With harmonic transition-state theory on r²SCAN+rVV10//rev-vdW-DF2, we obtain for CH3CH(CH3)OH* dissociation to CH3CH(CH3)O* + H* on Cl/Mo(110) with 8.0 Cl atoms/nm² (surface cell area 1.12 nm²) (remark: the same calculation in rev-vdW-DF2 missed its lab check on clean surfaces' barriers; the layer rearranges into a higher form than its reference, and a lower one may exist; may be too fast, as any rise to the separated fragments isn't counted) a lg(k_fwd/s⁻¹) at 200 °C of 8.3, a lg(k_fwd/s⁻¹) at 300 °C of 9.1 and a lg(k_fwd/s⁻¹) at 400 °C of 9.7.
Calculations on the reaction SiCl3I* → SiCl2I* + Cl* on Mo/Si-terminated tetragonal MoSi2(110) with harmonic transition-state theory on rev-vdW-DF2 (remark: this method missed its lab check on barriers; the barrier may be too low, as DFT didn't follow the whole path) yield a lg(k_fwd/s⁻¹) at 200 °C of 9.1, a lg(k_fwd/s⁻¹) at 300 °C of 9.7, a lg(k_fwd/s⁻¹) at 400 °C of 10.1, a log10 kb (s⁻¹ per site, unit coverages) at 300 °C of 3.9 and a log10 of the reactive sticking probability at 300 °C of 0.0.
Calculations on the loss of one H atom from adsorbed CH3NHCH2 to the Co/Si-terminated CoSi2(110) surface, leaving CH3NHCH* and H* with harmonic transition-state theory on r²SCAN+rVV10//rev-vdW-DF2 (remark: the same calculation in rev-vdW-DF2 missed its lab check on barriers; the barrier may be too low, as DFT didn't follow the whole path) yield a lg(k_fwd/s⁻¹) at 200 °C of 2.9, a lg(k_fwd/s⁻¹) at 300 °C of 4.7, a lg(k_fwd/s⁻¹) at 400 °C of 6.0 and a log10 kb (s⁻¹ per site, unit coverages) at 300 °C of 5.5.
Calculations on the N2H4* → 2 NH2* step on Ru(0001) bearing an adlayer of 2.0 CH2CHCHCH2/nm² (surface cell area 1.02 nm²) with harmonic transition-state theory on RPBE//rev-vdW-DF2 yield a lg(k_fwd/s⁻¹) at 200 °C of 10.4, a lg(k_fwd/s⁻¹) at 300 °C of 10.9, a lg(k_fwd/s⁻¹) at 400 °C of 11.2 and a log10 kb (s⁻¹ per site, unit coverages) at 300 °C of -5.5.
Calculations on the reaction Ir(cod)(Cp)* → Ir(cyclo[CCHCHCHCH])(cod)* + H* on Ir(211) precovered with 7.7 NH per nm² (1.82 nm² cell, cod: 1,5-cyclooctadiene) with harmonic transition-state theory on optB88-vdW//rev-vdW-DF2 (remark: the same calculation in rev-vdW-DF2 missed its lab check on clean surfaces' barriers; an adsorbate's ring lies on the surface, and has nearly left its metal; may be too fast, as any rise to the separated fragments isn't counted) yield a lg(k_fwd/s⁻¹) at 200 °C of 6.7, a lg(k_fwd/s⁻¹) at 300 °C of 7.9 and a lg(k_fwd/s⁻¹) at 400 °C of 8.8.
With harmonic transition-state theory on r²SCAN+rVV10//rev-vdW-DF2, we obtain for the elementary step Co(CO)3(NO)* → Co(CO)3* + NO* on CoAl(110) (Al/Co termination) precovered with 2.2 CH3CH(CH2)CH3 per nm² (surface cell area 0.91 nm²) (remark: the same calculation in rev-vdW-DF2 missed its lab check on clean surfaces' barriers; an adsorbed state may be short-lived; it may split as it lands; the layer rearranges into a higher form than its reference, and a lower one may exist; the barrier may be far too high, as the top wasn't joined to the reactant; no saddle, as the path falls straight to the products; the slab's lower magnetic state isn't used; may be too fast, as any rise to the separated fragments isn't counted) a lg(k_fwd/s⁻¹) at 200 °C of 7.4, a lg(k_fwd/s⁻¹) at 300 °C of 8.3 and a lg(k_fwd/s⁻¹) at 400 °C of 8.8.
With harmonic transition-state theory on rev-vdW-DF2, we obtain for the surface reaction AlHCl2* → AlHCl* + Cl* over η2-CuAl(001) (Al/Cu termination, b < c < a setting) (remark: this method missed its lab check on barriers) a lg(k_fwd/s⁻¹) at 200 °C of 8.8, a lg(k_fwd/s⁻¹) at 300 °C of 9.5, a lg(k_fwd/s⁻¹) at 400 °C of 10.1, a log10 kb (s⁻¹ per site, unit coverages) at 300 °C of 9.4 and a log10 of the reactive sticking probability at 300 °C of 0.0.
With harmonic transition-state theory on r²SCAN+rVV10//rev-vdW-DF2, we obtain for the reaction AlH2(Cp)* → AlH2* + (Cp)* on Al-terminated NiAl(100) (remark: the same calculation in rev-vdW-DF2 missed its lab check on barriers; an adsorbate's ring lies on the surface, and has nearly left its metal; the barrier may be far too high, as the top wasn't joined to the reactant; no saddle, as the path falls straight to the products) a lg(k_fwd/s⁻¹) at 200 °C of 8.7, a lg(k_fwd/s⁻¹) at 300 °C of 9.6 and a lg(k_fwd/s⁻¹) at 400 °C of 10.3.
Calculations on the cleavage of adsorbed SiH3N(CH3)2 to adsorbed SiH2N(CH3)2 plus adsorbed H on Ni/Si-terminated NiSi(111) precovered to 1.9 dmap per nm² (1.54 nm² cell, dmap: 1-dimethylamino-2-propoxide) with harmonic transition-state theory on RPBE//rev-vdW-DF2 (remark: an adsorbed state may be short-lived; the layer has a lower arrangement that the search missed; may be too fast, as any rise to the separated fragments isn't counted) yield a lg(k_fwd/s⁻¹) at 200 °C of 9.7, a lg(k_fwd/s⁻¹) at 300 °C of 10.2 and a lg(k_fwd/s⁻¹) at 400 °C of 10.6.
With harmonic transition-state theory on r²SCAN+rVV10//rev-vdW-DF2, we obtain for the elementary step *Hf(NH2)F4 → *Hf(HF)(NH)F3 on the Hf/N-terminated (100) surface of HfN (remark: the same calculation in rev-vdW-DF2 missed its lab check on barriers) a lg(k_fwd/s⁻¹) at 200 °C of -13.3, a lg(k_fwd/s⁻¹) at 300 °C of -8.6, a lg(k_fwd/s⁻¹) at 400 °C of -5.3 and a log10 kb(300 °C) in s⁻¹, backward reaction of 11.4.
With harmonic transition-state theory on r²SCAN+rVV10//rev-vdW-DF2, we obtain for *CHCHCCHCCH → *CHCCHCCHC + *H over Rh(100) (remark: the same calculation in rev-vdW-DF2 missed its lab check on barriers) a lg(k_fwd/s⁻¹) at 200 °C of 7.4, a lg(k_fwd/s⁻¹) at 300 °C of 8.5, a lg(k_fwd/s⁻¹) at 400 °C of 9.2 and a log10 kb (s⁻¹ per site, unit coverages) at 300 °C of 6.7.
With harmonic transition-state theory on rev-vdW-DF2, we obtain for the reaction Ni(tmeda)Cl2* + O* → Ni(CH3N(CH3)CH2CHN(CH3)CH3)Cl2* + OH* on Ni(111) (tmeda: tetramethylethylenediamine) (remark: this method missed its lab check on barriers; the barrier may be far too high, as the path may not begin at the reactant's lowest pose; only an estimate, as no saddle converged) a log10 of the site-normalized forward rate constant in s⁻¹ at unit coverages, 200 °C of -5.9, a log10 of the site-normalized forward rate constant in s⁻¹ at unit coverages, 300 °C of -2.7, a log10 of the site-normalized forward rate constant in s⁻¹ at unit coverages, 400 °C of -0.4 and a log10 kb (s⁻¹ per site, unit coverages) at 300 °C of -7.4.
With harmonic transition-state theory on rev-vdW-DF2, we obtain for the formation of Al(CH3)2* and H* from AlH(CH3)2* on the Al/Sc-terminated Al3Sc(111) slab with CH3 preadsorbed at a surface density of 8.6 nm⁻² (surface cell area 1.16 nm²) (remark: this method missed its lab check on clean surfaces' barriers) a lg(k_fwd/s⁻¹) at 200 °C of 2.1, a lg(k_fwd/s⁻¹) at 300 °C of 3.8, a lg(k_fwd/s⁻¹) at 400 °C of 4.9, a log10 kb (s⁻¹ per site, unit coverages) at 300 °C of 5.0 and a log10 of the probability of reaction per impinging gas molecule at 300 °C, provided the layer does not block it of -8.4.
Calculations on the reaction Mo((CH3)3CN)2(N(CH3)2)2* → Mo(CH3C(CH2)(CH3)N)((CH3)3CN)(N(CH3)2)2* + H* on Si-terminated Mo3Si(110) with harmonic transition-state theory on RPBE//rev-vdW-DF2 (remark: the reactant is unbound in this method, so this means little) yield a lg(k_fwd/s⁻¹) at 200 °C of -0.7, a lg(k_fwd/s⁻¹) at 300 °C of 1.8 and a lg(k_fwd/s⁻¹) at 400 °C of 3.5.
With harmonic transition-state theory on r²SCAN+rVV10//rev-vdW-DF2, we obtain for AlH2I* → AlHI* + H* on θ-CuAl2(101) (Al/Cu-terminated) (remark: the same calculation in rev-vdW-DF2 missed its lab check on barriers) a lg(k_fwd/s⁻¹) at 200 °C of 12.1, a lg(k_fwd/s⁻¹) at 300 °C of 12.3, a lg(k_fwd/s⁻¹) at 400 °C of 12.4, a log10 kb (s⁻¹ per site, unit coverages) at 300 °C of 9.2 and a log10 of the reactive sticking probability at 300 °C of 0.0.
Calculations on the reaction SiHF3* → SiHF2* + F* on Si/Ti-terminated Ti5Si3(0001) with harmonic transition-state theory on r²SCAN+rVV10//rev-vdW-DF2 (remark: the same calculation in rev-vdW-DF2 missed its lab check on barriers; run without spin, with rev-vdW-DF2's change with spin added; the program warned about an electronic state; the barrier may be too low, as DFT didn't follow the whole path; it probably has a faster way to split) yield a lg(k_fwd/s⁻¹) at 200 °C of 9.7, a lg(k_fwd/s⁻¹) at 300 °C of 10.3, a lg(k_fwd/s⁻¹) at 400 °C of 10.7, a log10 kb (s⁻¹ per site, unit coverages) at 300 °C of 0.3 and a log10 of the reactive sticking probability at 300 °C of 0.0.
Calculations on the dissociation of adsorbed Si2H6 into adsorbed SiH3SiH2 and H on the Si-terminated C54-TiSi2(111) surface precovered with 10.3 CH3/nm² (surface cell area 1.36 nm²) with harmonic transition-state theory on RPBE//rev-vdW-DF2 (remark: the surface itself rearranges; the layer rearranges into a lower form than its reference; an adsorbed state may be short-lived; the layer has a lower arrangement that the search missed; counts from the reactant's rearranged layer; may include a further rebuilding of the surface; the barrier may be too low, as DFT didn't follow the whole path; the reactant is unbound in this method, so this means little) yield a lg(k_fwd/s⁻¹) at 200 °C of -14.5, a lg(k_fwd/s⁻¹) at 300 °C of -9.9 and a lg(k_fwd/s⁻¹) at 400 °C of -6.7.
With harmonic transition-state theory on r²SCAN+rVV10//rev-vdW-DF2, we obtain for Zr(CH3)Cl3* + H* ⟶ ZrCl3* + CH4* on the Al-terminated (110) slab of ZrAl3 in the D0₂₃ structure (remark: the same calculation in rev-vdW-DF2 missed its lab check on barriers) a log10 of the site-normalized forward rate constant in s⁻¹ at unit coverages, 200 °C of 2.5, a log10 of the site-normalized forward rate constant in s⁻¹ at unit coverages, 300 °C of 4.4, a log10 of the site-normalized forward rate constant in s⁻¹ at unit coverages, 400 °C of 5.8 and a log10 kb (s⁻¹ per site, unit coverages) at 300 °C of 6.1.